| Formula | Case | Theory | Remark | Result |
|---|---|---|---|---|
| bare TiN(100) | reaction Co(iPr-amd)2 → C16H33CoN4* + H* (by C-H scission, with the H going to the surface's N; Co(iPr-amd)2 = bis(N,N'-diisopropylacetamidinato)cobalt), 1.78 nm² cell | RPBE//r2SCAN+rVV10 | r2SCAN+rVV10 missed its lab check on barriers; the adsorbed molecule has a nearly broken bond | surface reaction barrier starting from the adsorbed state 1.55 eV |
| a-HfO$_2$ with a surface OH coverage of 6.7 per nm² | reaction C6H6N* + H2O → aniline + OH* at a full inhibitor layer of aniline (bound by aniline + OH* → C6H6N* + H2O; 4.2 per nm²), slab cell with a surface area of 1.19 nm² | HSE06-D3(BJ)//r2SCAN+rVV10 | r2SCAN+rVV10 missed its lab check on layers' densities and losses; a higher saddle may lie on the way; one patch of a glass that a learned potential made | surface reaction barrier starting from the adsorbed state 0.70 eV; E$_{TS}$ relative to the separated reactants -0.22 eV |
| bare ruthenium(0001) | reaction Hf(NEtMe)4 → Hf(NEtMe)3* + NEtMe* (Hf(NEtMe)4 = tetrakis(ethylmethylamido)hafnium) at a full inhibitor layer of pyridine (bound by pyridine → pyridine*; 2.5 per nm²), slab cell with a surface area of 1.57 nm² | rev-vdW-DF2//r2SCAN+rVV10 | not checked against measurements; an unconfirmed saddle; the inhibitors move aside, over an unknown barrier | surface reaction barrier starting from the adsorbed state 1.43 eV |
| dimerized Si(100)-(2×1) slab bearing one NH$_2$ per dimer along one side of the row and one H per dimer along the other | reaction Si-H* + Ru(tmm)(CO)3 → Si-Ru(CO)3(tmm·H)* (Ru(tmm)(CO)3 = tricarbonyl(trimethylenemethane)ruthenium), slab cell with a surface area of 1.18 nm² | optB88-vdW//r2SCAN+rVV10 | r2SCAN+rVV10 missed its lab check on barriers; from a constrained structure, not a true saddle | surface reaction barrier starting from the adsorbed state 1.75 eV; E$_{TS}$ relative to the separated reactants 1.12 eV |
| a-Al$_2$O$_3$ with a surface OH coverage of 7.2 per nm² | reaction Si3H8 → SiH(SiH3)2* + H* (with one of the surface's OH pulled off it and onto the Si in the product's settled form, so that the unit has no bond to the surface), slab cell with a surface area of 1.11 nm² | r2SCAN+rVV10 | this method missed its lab check on barriers; a higher saddle may lie on the way; includes a surface proton's move; one patch of a glass that a learned potential made; the slab has a lower form | surface reaction barrier starting from the adsorbed state 1.48 eV |
| bare Cu(111) | reaction Cu(hfac)2 → Cu(hfac)* + hfac* (Cu(hfac)2 = bis(hexafluoroacetylacetonato)copper) at a full inhibitor layer of aniline (bound by aniline → C6H6N* + ½ H2; 5.4 per nm²), 1.48 nm² cell | r2SCAN+rVV10 | not checked against measurements; a lower path may exist; an inhibitor lifts off the surface, over an unknown barrier; crowded by its periodic images; from a constrained structure, not a true saddle; includes a rearrangement of the surface; the inhibitors move aside, over an unknown barrier | surface reaction barrier starting from the adsorbed state 6.52 eV |
| Si0.5Ge0.5(100), with OH on each dimer's Si and H on its Ge, on alternate sides of the row | reaction Ge-H* + MoCl5 → Ge-MoCl4* + HCl, 1.22 nm² cell | optB88-vdW//r2SCAN+rVV10 | r2SCAN+rVV10 missed its lab check on barriers; a higher saddle may lie on the way; an unconfirmed saddle; one random arrangement of the alloy | surface reaction barrier starting from the adsorbed state 0.90 eV; E$_{TS}$ relative to the separated reactants -0.79 eV |
| (0001) surface of wurtzite CoO bearing 5.7 bridging OH groups per square nanometre, representing cobalt native oxide | reaction Mo(PhEt)2 → Mo(PhEt)* + PhEt (Mo(PhEt)2 = bis(ethylbenzene)molybdenum), slab cell with a surface area of 1.40 nm² | optB88-vdW//r2SCAN+rVV10 | r2SCAN+rVV10 missed its lab check on barriers; a lower path may exist; this method nearly closes the oxide's gap | surface reaction barrier starting from the adsorbed state 0.76 eV; E$_{TS}$ relative to the separated reactants -0.47 eV |
| a-SiO$_2$ with a surface OH coverage of 4.1 per nm² | reaction C6H6O3P* + H* → PhPO3H2 at a full inhibitor layer of phenylphosphonic acid (bound by PhPO3H2 + OH* → PC6H6O3* + H2O; 3.4 per nm²), slab cell with a surface area of 1.45 nm² | r2SCAN+rVV10 | this method missed its lab check on layers' densities and losses; one patch of a glass that a learned potential made; the saddle may be that of another motion; the slab has a lower form | activation barrier 2.52 eV |
| β-Si3N4(0001) with 6.0 Cl and 6.0 NH per nm² | reaction Cl* + HfCp(NMe2)3 → NMe2* + Hf(C5H5)Cl(NMe2)2 (HfCp(NMe2)3 = (cyclopentadienyl)tris(dimethylamido)hafnium), 1.50 nm² cell | optB88-vdW//r2SCAN+rVV10 | r2SCAN+rVV10 missed its lab check on barriers | surface reaction barrier starting from the adsorbed state 2.69 eV; E$_{TS}$ relative to the separated reactants 1.89 eV |
| amorphous Ta2O5 with 4.7 OH per nm², carrying the product of Mo(cht)(CO)3 → Mo(cht)(CO)2* + CO | reaction Mo(cht)(CO)2* + H2 → MoH(CO)2(cht·H)* (with further changes of bonds), 1.27 nm² cell | optB88-vdW//r2SCAN+rVV10 | not checked against measurements; a higher saddle may lie on the way; one patch of a glass that a learned potential made; other bonds change too; the slab has a lower form | surface reaction barrier starting from the adsorbed state 1.73 eV; E$_{TS}$ relative to the separated reactants 1.60 eV |
| bare molybdenum(110) | reaction C6H17N2Si* → CH2* + C5H15N2Si* at a full inhibitor layer of bis(dimethylamino)dimethylsilane (bound by SiMe2(NMe2)2 → SiC6H17N2* + ½ H2; 2.0 per nm²), slab cell with a surface area of 1.54 nm² | optB88-vdW//r2SCAN+rVV10 | r2SCAN+rVV10 missed its lab check on layers' densities and losses | activation barrier 0.29 eV |
| bare tungsten(110) | reaction Mo(cht)(CO)3 → Mo(cht)(CO)2* + CO* (Mo(cht)(CO)3 = tricarbonyl(cycloheptatriene)molybdenum) at a full inhibitor layer of butanethiol (bound by BuSH → C4H9S* + ½ H2; 6.1 per nm²), slab cell with a surface area of 1.48 nm² | optB88-vdW//r2SCAN+rVV10 | not checked against measurements; from a constrained structure, not a true saddle; its electronic state is in doubt; the inhibitors move aside, over an unknown barrier | surface reaction barrier starting from the adsorbed state 8.13 eV |
| a-InGaZnO$_4$ with a surface OH coverage of 6.9 per nm² | reaction O-H* + HfCp(NMe2)3 → O-Hf(C5H5)(NMe2)2* + HNMe2 (HfCp(NMe2)3 = (cyclopentadienyl)tris(dimethylamido)hafnium), slab cell with a surface area of 1.16 nm² | rev-vdW-DF2//r2SCAN+rVV10 | r2SCAN+rVV10 missed its lab check on barriers; a lower path may exist; one patch of a glass that a learned potential made; the slab has a lower form | surface reaction barrier starting from the adsorbed state 1.05 eV; E$_{TS}$ relative to the separated reactants -1.08 eV |
| adsorbate-free (010) face of NiSi (Miller indices referred to the Pnma cell with b shortest) | reaction Hf(NMe2)4 → Hf(NMe2)3* + NMe2* (Hf(NMe2)4 = tetrakis(dimethylamido)hafnium) at a full inhibitor layer of butanethiol (bound by BuSH → C4H9S* + H*; 4.4 per nm²), less one molecule per cell,, slab cell with a surface area of 1.13 nm² | r2SCAN+rVV10 | not checked against measurements; crowded by its periodic images; from a constrained structure, not a true saddle; the reference layer relaxed to a lower form; the slab has a lower form | surface reaction barrier starting from the adsorbed state 3.68 eV |
| 2×1-reconstructed Ge(100) with both atoms of each dimer terminated by one H apiece | reaction Ru(tmm)(CO)3 → Ru(tmm)(CO)2* + CO (Ru(tmm)(CO)3 = tricarbonyl(trimethylenemethane)ruthenium), slab cell with a surface area of 1.28 nm² | r2SCAN+rVV10 | this method missed its lab check on barriers | surface reaction barrier starting from the adsorbed state 1.65 eV; E$_{TS}$ relative to the separated reactants 1.22 eV |